| Compound | Case | Functional | sum of O atomic spin populations [electrons] | sum of Si atomic spin populations [electrons] | sum of Zr atomic spin populations [electrons] |
|---|---|---|---|---|---|
| m-zirconium oxide | Si–Si defect pair (Si_Zr–Si_Zr), q = +1, S = 1/2, approximately C1 symmetry | DD-PBE0 on HSE06 geometries | 1.02 | 0.00 | -0.02 |